- Mg₄IrAgSn₂ (space group P-6m2, no. 187): rVV10 volume 21 Å³ per atom
- CaCu2Sn2 (space group C2/m): DFT (LDA) lowest optical phonon at the zone centre (negative if imaginary) 98.55 cm⁻¹
- Li₂HgSnSeTe₃ (space group Cm, no. 8), [010] axis strained uniaxially by +2.4%: hybrid DFT (HSE06) longest distance from Se to its first shell of neighbours 2.762 Å, mean transverse strain -0.767 %
- CdGa₂O₄ (space group P-42m, no. 111): TASK (remark: doubtful) hole mass (harmonic mean over directions) 1.063 m_e
- AuAlS₂ (space group R-3m, no. 166): DFT (PBEsol) hole mass (harmonic mean over directions) 0.602 m_e, shear modulus (Hill average) 30.51 GPa, Young's modulus (Hill average) 81.88 GPa, elastic constant C11 113.9 GPa, elastic constant C12 38.81 GPa
- TiGeO₄ (space group I-4m2, no. 119): M06 calculated smallest direct gap 4.778 eV
- BaCaIrAgN (space group Imma, no. 74): LAK density of states within about 0.4 eV of the Fermi level 0.368 states/eV per atom
- NbW₃CN₃ (space group P3m1, no. 156): hybrid DFT (HSE06) calculated band gap 0.0 eV
- Ba₂Cd₃AgGe₄ (space group C222, no. 21): DFT (r2SCAN) lowest optical phonon at the zone centre (negative if imaginary) 37.25 cm⁻¹
- ordered In₀.₅Ga₁.₅PBi (space group P-4m2, no. 115): hybrid DFT (HSE06) density of states within about 0.2 eV of the Fermi level 0.051 states/eV per atom
- Mo₄CoSi (space group I422, no. 97): BLYP density of states within about 0.2 eV of the Fermi level 1.028 states/eV per atom
- GeF₃ (space group Fm-3m, no. 225): DFT (PBEsol) lowest optical phonon at the zone centre (negative if imaginary) -43.90 cm⁻¹, mean electronic relative permittivity 2.591, long-wavelength refractive index (mean over directions) 1.610, birefringence (extraordinary less ordinary index) 0.000